Relaxed structures from a DFT study of a Si dangling bond (backed by two Si and one O) near the interface of Al2O3 on Si(001)

They can include metastable forms and reference structures, such as a clean host or a free molecule. Learned potentials proposed many of the starting structures, and made any amorphous part.

A reaction's end (Al54H5O93SSi104, net moment 1 μB), relaxed in r2SCAN:
257
Lattice="10.8885 0 0 0 10.8885 0 0.0498 0.3116 31.9149" pbc="T T T"
O 1.47 4.255 0.01
O 4.051 7.093 0.095
Si 8.374 2.578 0.549
Si 0.25 5.297 0.516
Si 5.121 5.921 0.527
Si 6.015 10.429 0.49
Si 7.749 8.764 0.627
Si 10.703 0.434 0.68
Si 2.576 3.195 0.677
Si 3.056 8.254 0.7
Si 6.877 1.334 1.839
Si 1.398 6.962 1.795
Si 6.822 6.973 1.829
Si 1.447 1.551 1.939
Si 9.582 4.162 1.865
Si 9.505 9.692 1.878
Si 4.118 4.34 1.972
Si 4.324 9.676 1.991
Si 5.53 2.84 3.143
Si 2.857 0.158 3.219
Si 8.225 5.59 3.15
Si 0.052 8.312 3.163
Si 8.222 0.135 3.343
Si 0.026 2.854 3.311
Si 2.723 5.66 3.301
Si 5.559 8.267 3.362
Si 6.878 4.215 4.532
Si 1.437 9.673 4.538
Si 4.173 1.536 4.587
Si 1.401 4.246 4.631
Si 9.579 6.955 4.551
Si 9.586 1.498 4.673
Si 4.126 6.956 4.664
Si 6.898 9.639 4.698
Si 5.516 5.558 5.938
Si 0.094 0.123 5.953
Si 5.509 0.158 5.979
Si 2.79 2.874 5.953
Si 8.216 2.89 5.969
Si 0.042 5.612 5.962
Si 2.771 8.338 5.969
Si 8.269 8.282 6.002
Si 1.437 1.496 7.32
Si 6.873 1.518 7.342
Si 4.158 4.219 7.31
Si 9.584 4.244 7.331
Si 6.874 6.92 7.323
Si 1.424 6.962 7.328
Si 4.136 9.683 7.334
Si 9.633 9.664 7.33
Si 2.782 0.141 8.7
Si 8.261 0.144 8.675
Si 0.063 2.861 8.673
Si 5.5 2.878 8.689
Si 2.808 5.586 8.664
Si 8.235 5.589 8.704
Si 0.084 8.32 8.699
Si 5.513 8.303 8.671
Si 4.149 1.504 10.036
Si 1.442 4.223 10.017
Si 4.172 6.929 10.047
Si 9.601 6.975 10.043
Si 6.896 9.665 10.025
Si 9.597 1.506 10.069
Si 6.87 4.229 10.052
Si 1.427 9.668 10.079
Si 0.058 0.136 11.45
Si 5.551 0.166 11.362
Si 2.782 2.849 11.388
Si 8.199 2.86 11.417
Si 0.088 5.605 11.356
Si 5.565 5.607 11.439
Si 2.804 8.28 11.396
Si 8.24 8.316 11.423
Si 4.201 4.176 12.708
Si 9.57 4.287 12.682
Si 4.224 9.651 12.667
Si 1.433 1.504 12.79
Si 6.856 1.492 12.821
Si 1.437 6.921 12.764
Si 6.941 6.963 12.848
Si 9.55 9.683 12.828
Si 10.845 2.914 14.023
Si 2.872 5.524 14.032
Si 2.881 10.956 14.028
Si 0.043 8.276 14.114
Si 5.569 8.401 14.123
Si 8.176 0.159 14.245
Si 5.499 2.87 14.187
Si 8.331 5.582 14.211
Si 1.434 4.16 15.314
Si 4.24 6.932 15.325
Si 1.467 9.652 15.349
Si 4.092 1.439 15.519
Si 9.526 1.634 15.514
Si 6.904 4.233 15.544
Si 9.666 6.979 15.641
Si 6.809 9.718 15.699
Si 0.477 0.568 16.414
Si 2.162 2.271 16.543
Si 2.716 8.126 16.601
Si 0.548 5.8 16.714
Si 5.839 5.944 16.748
Si 8.003 2.726 17.042
Si 8.108 8.208 16.988
Si 5.593 0.445 17.083
O 1.636 6.976 17.145
S 4.135 4.156 17.156
O 7.021 7.003 17.257
O 6.959 1.413 17.517
H 0.122 0.265 17.834
O 3.579 8.752 17.804
H 4.881 3.544 18.099
H 3.336 4.692 18.129
O 2.1 2.349 18.22
O 0.44 5.051 18.178
O 8.638 8.85 18.365
O 8.355 3.332 18.483
O 5.173 0.414 18.731
Al 0.968 3.626 19.248
Al 1.574 0.857 19.271
O 1.5 10.031 19.303
Al 6.999 0.905 19.409
Al 3.711 8.28 19.454
O 8.758 0.635 19.634
O 5.423 7.635 19.6
O 0.31 2.046 19.722
O 2.428 4.655 19.661
Al 1.1 6.069 19.738
O 5.27 4.766 19.827
O 7.884 5.594 19.867
Al 8.652 9.658 19.93
Al 6.218 6.152 20.031
O 2.228 7.468 19.999
O 10.659 7.237 20.093
Al 7.709 3.763 20.152
O 6.569 2.349 20.286
O 6.901 10.161 20.282
Al 4.396 0.228 20.412
Al 0.841 8.795 20.368
O 2.855 1.083 20.509
O 0.164 4.716 20.534
Al 9.816 1.58 20.673
Al 3.831 4.463 20.675
Al 9.106 6.611 20.708
O 4.262 9.418 20.699
O 10.164 9.658 20.826
Al 6.011 8.734 20.953
O 8.077 8.106 21.075
O 9.083 3.124 21.206
O 4.1 3.046 21.671
O 6.097 6.611 21.79
O 5.246 0.744 21.888
Al 2.724 1.959 22.048
O 10.599 0.934 22.09
Al 5.84 2.516 22.058
O 6.92 4.062 22.055
O 3.373 5.537 22.064
O 1.368 9.221 22.13
Al 10.453 4.41 22.158
O 9.069 5.677 22.243
O 1.465 3.205 22.329
Al 10.627 10.036 22.54
O 6.211 9.149 22.723
Al 4.658 6.486 22.777
O 7.365 1.676 22.895
Al 8.19 8.449 22.877
Al 6.664 10.943 22.898
Al 8.313 3.129 22.999
Al 2.146 4.677 23.028
O 0.694 5.63 23.063
Al 7.218 5.58 23.096
O 9.982 8.315 23.192
O 3.982 7.979 23.278
O 8.343 10.221 23.254
O 2.128 0.969 23.357
Al 2.425 8.778 23.42
O 10.055 3.167 23.498
Al 0.366 1.775 23.592
O 5.303 2.738 23.976
O 5.477 5.573 24.004
Al 10.888 7.008 23.966
O 7.64 7.159 23.956
O 7.932 4.356 24.323
Al 4.979 9.2 24.275
O 10.726 10.83 24.277
O 2.98 4.099 24.436
O 5.742 10.843 24.495
O 1.461 7.854 24.59
Al 4.744 4.203 24.718
O 3.211 9.811 24.681
Al 9.105 10.485 24.851
Al 2.164 0.457 25.105
Al 5.082 1.433 25.098
O 1.025 2.049 25.358
O 10.24 6.165 25.37
Al 8.86 5.066 25.602
Al 7.383 7.681 25.647
O 5.699 8.305 25.649
O 3.454 1.588 25.72
O 8.535 9.049 25.713
Al 2.306 3.167 25.885
O 8.547 0.62 26.192
Al 1.979 8.427 26.227
O 7.707 6.104 26.449
O 1.447 10.213 26.437
O 4.477 4.343 26.496
O 1.842 4.93 26.534
O 5.875 2.024 26.575
O 9.862 4.227 26.82
O 3.458 7.442 26.766
Al 0.273 5.739 26.924
Al 3.378 5.705 27.078
Al 7.351 1.376 27.192
O 0.784 7.515 27.198
Al 5.178 8.116 27.424
Al 8.217 9.751 27.38
Al 4.716 2.864 27.686
O 7.235 8.29 27.695
Al 0.406 10.863 27.738
O 2.718 2.906 27.758
Al 9.671 2.979 28.003
O 9.933 9.723 27.96
O 7.959 2.652 28.19
Al 7.604 6.589 28.177
O 7.045 10.889 28.224
O 10.608 1.516 28.341
O 5.639 6.54 28.261
O 4.67 9.431 28.382
O 9.427 6.885 28.537
Al 10.63 8.132 28.498
O 0.514 5.221 28.687
O 4.42 1.354 28.777
Al 1.9 4.195 28.929
O 3.306 5.284 28.863
O 1.793 10.936 28.928
Al 2.692 1.54 28.959
O 5.592 3.776 28.962
Al 5.444 10.755 29.125
O 7.952 5.223 29.297
Al 4.996 5.401 29.422
Al 7.273 3.638 29.54
Al 9.805 5.407 29.624
O 9.905 3.514 29.69
O 1.636 2.679 29.918
O 0.564 8.575 29.895
Al 10.838 2.064 30.189
Al 1.406 9.936 30.374
O 5.708 10.924 30.839
O 0.393 0.417 31.029
O 5.542 5.552 31.031
O 7.537 3.159 31.159
O 10.297 6.019 31.165
H 8.218 8.703 31.155
H 3.45 2.893 31.511
O 2.642 9.616 31.483
O 9.79 1.978 31.879

A reaction's end (Al54H5O93SSi104, net moment 1 μB), relaxed in r2SCAN:
257
Lattice="10.8885 0 0 0 10.8885 0 0.0498 0.3116 31.9149" pbc="T T T"
O 4.059 7.104 0.083
Si 8.377 2.574 0.549
Si 0.253 5.302 0.499
Si 5.123 5.928 0.519
Si 6.016 10.438 0.488
Si 7.752 8.778 0.621
Si 10.702 0.424 0.688
Si 2.582 3.212 0.658
Si 3.061 8.264 0.684
Si 6.873 1.345 1.838
Si 1.396 6.976 1.776
Si 6.825 6.985 1.815
Si 1.452 1.566 1.92
Si 9.588 4.17 1.851
Si 9.499 9.698 1.887
Si 4.114 4.357 1.966
Si 4.321 9.69 1.979
Si 5.529 2.859 3.134
Si 8.232 5.606 3.133
Si 2.861 0.18 3.206
Si 0.056 8.325 3.156
Si 8.218 0.151 3.341
Si 0.032 2.869 3.296
Si 2.721 5.683 3.287
Si 5.561 8.285 3.347
Si 6.879 4.241 4.515
Si 9.578 6.973 4.541
Si 1.438 9.699 4.522
Si 4.172 1.561 4.578
Si 1.399 4.27 4.618
Si 4.123 6.984 4.645
Si 9.587 1.523 4.658
Si 6.892 9.659 4.69
Si 0.096 0.153 5.935
Si 2.791 2.905 5.941
Si 5.517 5.591 5.913
Si 5.508 0.186 5.968
Si 8.218 2.919 5.951
Si 0.043 5.638 5.951
Si 8.267 8.306 5.989
Si 2.772 8.37 5.952
Si 1.433 1.531 7.303
Si 6.873 1.552 7.323
Si 4.159 4.264 7.287
Si 9.581 4.274 7.316
Si 6.866 6.949 7.308
Si 1.422 7.001 7.309
Si 4.132 9.716 7.321
Si 9.63 9.699 7.307
Si 2.811 5.634 8.642
Si 2.778 0.181 8.682
Si 8.265 0.181 8.655
Si 0.061 2.896 8.659
Si 5.504 2.927 8.658
Si 8.231 5.621 8.685
Si 5.508 8.338 8.656
Si 0.082 8.365 8.677
Si 4.147 1.563 9.995
Si 1.444 4.272 9.987
Si 6.87 4.263 10.039
Si 4.158 6.981 10.042
Si 9.594 7.02 10.009
Si 6.896 9.703 9.998
Si 9.597 1.54 10.057
Si 1.416 9.718 10.064
Si 5.554 0.231 11.306
Si 0.087 5.659 11.313
Si 2.781 2.901 11.357
Si 8.199 2.889 11.407
Si 5.561 5.651 11.412
Si 2.784 8.344 11.392
Si 8.243 8.36 11.398
Si 0.057 0.184 11.451
Si 9.584 4.335 12.635
Si 4.202 9.771 12.614
Si 4.194 4.225 12.678
Si 1.398 6.979 12.748
Si 6.85 1.511 12.806
Si 1.43 1.579 12.776
Si 6.931 7.013 12.813
Si 9.545 9.718 12.821
Si 2.893 0.182 14.03
Si 10.863 3.002 14.016
Si 2.847 5.583 13.975
Si 5.555 8.511 14.02
Si 5.487 2.895 14.147
Si 10.897 8.322 14.147
Si 8.337 5.611 14.153
Si 8.168 0.17 14.251
Si 4.186 7.077 15.174
Si 1.462 4.251 15.325
Si 1.481 9.729 15.315
Si 9.535 1.681 15.47
Si 6.949 4.2 15.456
Si 4.115 1.549 15.569
Si 9.601 6.976 15.66
Si 6.767 9.709 15.697
Si 0.503 0.652 16.372
Si 5.731 5.9 16.422
Si 2.16 2.366 16.558
Si 2.72 8.221 16.587
Si 0.559 5.883 16.716
Si 8.022 2.718 17.029
Si 7.923 8.075 17.006
Si 5.604 0.475 17.084
O 1.563 7.138 17.087
O 6.792 6.865 17.277
S 4.225 4.779 17.411
O 6.991 1.41 17.504
H 0.146 0.379 17.796
O 3.584 8.859 17.789
O 2.098 2.455 18.228
O 0.512 5.13 18.179
H 3.799 6.333 18.352
O 8.465 8.728 18.372
O 8.425 3.303 18.465
O 5.222 0.409 18.741
H 5.07 4.643 18.939
Al 1.558 0.918 19.238
Al 0.934 3.685 19.262
Al 3.777 8.083 19.343
O 1.39 10.109 19.276
Al 7.026 0.868 19.414
O 8.784 0.567 19.596
O 0.301 2.087 19.732
O 5.541 7.606 19.686
O 2.341 4.665 19.832
Al 1.123 6.114 19.75
O 5.3 4.815 19.947
O 7.955 5.489 19.895
Al 8.644 9.533 19.936
O 2.223 7.518 20.027
O 10.684 7.286 20.063
Al 7.824 3.675 20.157
Al 6.391 6.195 20.196
O 6.614 2.336 20.273
O 6.947 10.143 20.349
Al 4.342 0.214 20.372
Al 0.862 8.831 20.355
O 2.825 1.098 20.501
O 10.862 4.825 20.497
O 4.219 9.389 20.574
Al 9.845 1.476 20.67
Al 9.268 6.43 20.727
Al 3.772 4.466 20.758
O 10.142 9.634 20.847
Al 5.913 8.828 20.937
O 8.141 7.954 21.063
O 9.134 3.025 21.24
O 4.105 3.018 21.675
O 5.252 0.697 21.84
O 6.149 6.467 21.913
Al 2.653 1.994 22.028
O 10.618 0.878 22.113
Al 5.857 2.465 22.056
O 6.954 3.985 22.089
O 3.425 5.531 22.15
O 1.374 9.233 22.143
O 1.455 3.32 22.196
Al 10.534 4.31 22.178
O 9.098 5.575 22.316
Al 10.611 9.978 22.551
O 6.156 9.098 22.698
Al 8.227 8.334 22.835
O 7.385 1.604 22.892
Al 4.713 6.449 22.888
Al 6.671 10.88 22.86
Al 8.344 3.06 23.016
Al 2.162 4.685 23.064
Al 7.259 5.493 23.143
O 0.712 5.618 23.081
O 10.006 8.262 23.205
O 8.322 10.113 23.241
O 3.982 7.935 23.314
O 2.077 1.055 23.39
Al 2.43 8.748 23.419
O 10.094 3.084 23.543
Al 0.288 1.634 23.703
O 5.311 2.682 23.973
Al 10.899 6.969 23.996
O 7.657 7.104 23.972
O 5.494 5.517 24.119
Al 4.981 9.18 24.268
O 10.666 10.779 24.303
O 2.961 4.002 24.441
O 7.956 4.268 24.365
O 5.775 10.803 24.483
O 1.473 7.836 24.609
O 3.235 9.847 24.603
Al 4.729 4.125 24.742
Al 9.043 10.412 24.849
Al 2.211 0.434 25.122
Al 5.107 1.384 25.1
O 10.246 6.127 25.394
O 1.012 1.952 25.461
Al 8.867 5.026 25.625
Al 7.371 7.632 25.645
O 3.48 1.559 25.745
O 5.693 8.277 25.652
O 8.523 8.989 25.74
Al 2.289 3.12 25.923
O 8.525 0.567 26.189
Al 1.961 8.365 26.262
O 1.476 10.157 26.43
O 4.448 4.276 26.515
O 1.839 4.9 26.524
O 7.706 6.064 26.458
O 5.879 1.982 26.585
O 9.871 4.192 26.841
O 3.452 7.399 26.776
Al 0.275 5.692 26.945
Al 3.374 5.659 27.095
Al 7.351 1.333 27.202
O 0.776 7.468 27.229
Al 5.175 8.076 27.43
Al 8.209 9.702 27.397
Al 4.703 2.81 27.693
O 7.217 8.25 27.723
Al 0.406 10.837 27.706
O 2.691 2.871 27.788
Al 9.67 2.94 28.013
O 9.938 9.688 27.956
O 7.958 2.612 28.194
O 5.622 6.487 28.249
Al 7.595 6.548 28.183
O 7.041 10.848 28.237
O 10.596 1.474 28.351
O 4.661 9.391 28.387
O 9.418 6.847 28.542
Al 10.618 8.098 28.519
O 0.518 5.18 28.706
O 4.401 1.307 28.778
O 3.297 5.243 28.882
O 1.772 10.896 28.92
Al 2.674 1.496 28.974
O 5.581 3.729 28.971
Al 1.895 4.154 28.988
Al 5.436 10.717 29.129
O 7.943 5.183 29.297
Al 4.991 5.358 29.427
Al 7.265 3.598 29.539
Al 9.796 5.37 29.626
O 9.902 3.479 29.697
O 0.543 8.533 29.923
O 1.627 2.626 29.953
Al 10.821 2.021 30.195
Al 1.383 9.906 30.373
O 5.706 10.917 30.836
O 0.372 0.381 31.036
O 5.543 5.544 31.03
H 8.228 8.725 31.149
O 7.534 3.136 31.159
O 10.281 6.007 31.158
H 3.471 2.923 31.497
O 2.649 9.617 31.458
O 9.786 1.964 31.885
O 1.531 4.584 31.89

A reaction's end (Al54H5O93SSi104, net moment 1 μB), relaxed in r2SCAN:
257
Lattice="10.8885 0 0 0 10.8885 0 0.0498 0.3116 31.9149" pbc="T T T"
O 1.454 4.236 0.024
O 4.031 7.081 0.098
Si 8.364 2.57 0.542
Si 0.24 5.286 0.524
Si 5.104 5.911 0.527
Si 6 10.424 0.492
Si 7.729 8.752 0.63
Si 10.691 0.429 0.674
Si 2.562 3.178 0.69
Si 3.042 8.246 0.703
Si 6.863 1.328 1.837
Si 1.382 6.954 1.8
Si 6.801 6.962 1.834
Si 9.563 4.153 1.866
Si 9.489 9.683 1.872
Si 1.426 1.538 1.95
Si 4.102 4.33 1.977
Si 4.308 9.667 1.994
Si 5.509 2.826 3.147
Si 2.834 0.141 3.225
Si 8.201 5.575 3.154
Si 0.028 8.3 3.165
Si 8.202 0.122 3.34
Si 10.889 2.842 3.316
Si 2.704 5.648 3.304
Si 5.536 8.255 3.367
Si 6.852 4.202 4.537
Si 1.411 9.658 4.544
Si 4.148 1.521 4.591
Si 1.377 4.233 4.635
Si 9.553 6.942 4.554
Si 9.56 1.484 4.676
Si 4.102 6.943 4.669
Si 6.876 9.627 4.7
Si 5.487 5.542 5.943
Si 0.064 0.107 5.957
Si 5.481 0.14 5.982
Si 2.761 2.857 5.958
Si 8.186 2.872 5.974
Si 0.014 5.596 5.965
Si 2.741 8.32 5.975
Si 8.239 8.266 6.006
Si 1.404 1.48 7.325
Si 6.841 1.5 7.346
Si 4.126 4.204 7.315
Si 9.553 4.226 7.334
Si 1.391 6.946 7.334
Si 6.843 6.903 7.33
Si 9.601 9.648 7.335
Si 4.106 9.664 7.339
Si 2.746 0.12 8.703
Si 8.224 0.123 8.682
Si 0.024 2.84 8.68
Si 5.466 2.858 8.692
Si 2.771 5.566 8.669
Si 8.201 5.567 8.709
Si 0.048 8.302 8.705
Si 5.477 8.282 8.681
Si 4.112 1.484 10.035
Si 1.401 4.203 10.022
Si 9.562 6.957 10.048
Si 6.858 9.644 10.034
Si 9.555 1.485 10.079
Si 6.836 4.205 10.058
Si 4.131 6.907 10.057
Si 1.39 9.65 10.085
Si 5.506 0.144 11.366
Si 2.739 2.823 11.386
Si 8.153 2.831 11.434
Si 0.043 5.583 11.361
Si 5.526 5.578 11.442
Si 2.759 8.259 11.405
Si 8.198 8.29 11.433
Si 10.905 0.115 11.457
Si 4.162 4.139 12.706
Si 9.523 4.267 12.689
Si 4.173 9.638 12.672
Si 1.392 1.484 12.796
Si 6.798 1.464 12.84
Si 1.387 6.901 12.773
Si 9.511 9.658 12.835
Si 6.89 6.934 12.856
Si 10.816 2.908 14.027
Si 2.826 5.488 14.014
Si 2.848 10.953 14.042
Si 10.877 8.249 14.136
Si 5.518 8.378 14.122
Si 5.418 2.82 14.213
Si 8.265 5.545 14.226
Si 8.125 11.007 14.25
Si 1.408 4.164 15.328
Si 4.15 6.921 15.309
Si 1.43 9.628 15.35
Si 9.475 1.616 15.488
Si 4.048 1.406 15.593
Si 6.842 4.164 15.553
Si 9.599 6.941 15.66
Si 6.764 9.665 15.712
Si 0.391 0.521 16.4
Si 2.042 2.218 16.506
Si 2.668 8.117 16.63
Si 0.504 5.8 16.721
Si 5.767 5.915 16.663
Si 7.98 2.678 17.049
Si 8.02 8.14 17.022
Si 5.595 0.391 17.116
O 1.575 6.986 17.188
O 6.915 6.924 17.304
O 6.985 1.337 17.531
H 3.95 4.154 17.617
H 0.068 0.281 17.837
O 3.596 8.726 17.794
S 4.524 3.052 18.133
H 5.723 3.643 18.131
O 1.997 2.38 18.169
O 0.368 5.046 18.162
O 8.54 8.814 18.385
O 8.332 3.329 18.47
O 5.241 0.301 18.78
Al 1.572 0.908 19.283
Al 0.911 3.685 19.263
O 1.524 10.084 19.271
Al 7.031 0.874 19.454
Al 3.784 8.293 19.454
O 8.791 0.613 19.625
O 5.525 7.741 19.594
O 2.37 4.694 19.658
Al 1.151 6.122 19.703
O 0.314 2.084 19.767
O 5.315 4.978 19.851
O 7.971 5.599 19.877
O 10.728 7.31 20.049
O 2.289 7.512 19.995
Al 8.683 9.608 19.966
Al 6.351 6.275 20.058
Al 7.749 3.777 20.171
O 6.601 2.357 20.285
Al 4.387 0.244 20.448
Al 0.901 8.84 20.356
O 6.971 10.18 20.427
O 2.86 1.126 20.507
O 0.059 4.841 20.509
Al 3.856 4.488 20.557
Al 9.824 1.556 20.695
Al 9.258 6.535 20.719
O 4.261 9.432 20.74
O 10.219 9.694 20.821
Al 6.006 8.77 21.015
O 8.197 8.069 21.083
O 9.116 3.113 21.215
O 4.122 3.097 21.633
O 6.167 6.708 21.807
O 5.263 0.772 21.899
Al 2.7 2.061 22.016
O 6.957 4.089 22.039
O 3.434 5.578 22.001
O 10.605 0.938 22.124
Al 5.855 2.545 22.054
O 1.415 9.261 22.131
O 1.473 3.352 22.19
Al 10.559 4.393 22.179
O 9.127 5.66 22.293
Al 10.658 10.037 22.545
Al 4.707 6.502 22.748
O 6.232 9.169 22.762
O 7.403 1.696 22.886
Al 8.258 8.432 22.869
Al 6.713 10.958 22.874
Al 8.358 3.15 22.988
Al 2.218 4.747 22.972
Al 7.274 5.595 23.098
O 0.757 5.679 23.061
O 10.042 8.331 23.206
O 8.387 10.214 23.242
O 4.019 7.974 23.305
O 2.108 1.101 23.359
Al 2.475 8.794 23.413
O 10.107 3.164 23.521
Al 0.327 1.721 23.673
O 5.331 2.762 23.951
O 5.517 5.582 23.978
Al 0.05 7.024 23.981
O 7.691 7.168 23.968
O 7.962 4.356 24.326
Al 5.025 9.23 24.268
O 10.741 10.836 24.305
O 2.994 4.108 24.395
O 5.813 10.87 24.501
O 1.506 7.892 24.603
O 3.269 9.898 24.593
Al 4.76 4.223 24.689
Al 9.111 10.483 24.852
Al 2.225 0.488 25.092
Al 5.13 1.457 25.075
O 1.042 2.036 25.418
O 10.274 6.176 25.372
Al 8.885 5.082 25.598
Al 7.404 7.692 25.646
O 3.499 1.627 25.702
O 5.724 8.326 25.656
O 8.557 9.054 25.724
Al 2.33 3.188 25.868
O 8.571 0.627 26.193
Al 1.99 8.422 26.253
O 7.732 6.116 26.45
O 1.512 10.216 26.428
O 4.487 4.356 26.469
O 1.864 4.942 26.521
O 5.906 2.047 26.561
O 9.883 4.239 26.82
O 3.479 7.455 26.769
Al 0.293 5.738 26.926
Al 3.4 5.716 27.068
Al 7.371 1.385 27.185
O 0.8 7.515 27.213
Al 5.203 8.128 27.425
Al 8.241 9.761 27.385
Al 4.732 2.872 27.664
O 7.259 8.302 27.71
Al 0.441 10.88 27.709
O 2.744 2.917 27.751
O 9.968 9.736 27.947
Al 9.692 2.984 27.997
O 7.981 2.658 28.183
Al 7.624 6.597 28.179
O 7.064 10.901 28.223
O 10.631 1.522 28.335
O 5.659 6.548 28.257
O 4.686 9.438 28.385
O 9.444 6.891 28.543
Al 10.642 8.142 28.505
O 0.534 5.22 28.687
O 4.441 1.361 28.762
Al 2.713 1.547 28.95
O 5.607 3.784 28.943
Al 1.923 4.197 28.919
O 3.323 5.294 28.852
O 1.811 10.943 28.924
Al 5.462 10.764 29.121
O 7.966 5.227 29.297
Al 5.012 5.406 29.414
Al 7.286 3.641 29.528
Al 9.82 5.407 29.622
O 9.92 3.516 29.688
O 1.656 2.683 29.91
O 0.568 8.58 29.907
Al 10.855 2.067 30.18
Al 1.413 9.945 30.37
O 5.703 10.926 30.84
O 0.4 0.424 31.027
O 5.536 5.548 31.032
O 7.534 3.154 31.148
O 10.299 6.015 31.169
H 8.193 8.686 31.159
H 3.436 2.864 31.532
O 2.639 9.616 31.488
O 9.781 1.973 31.876
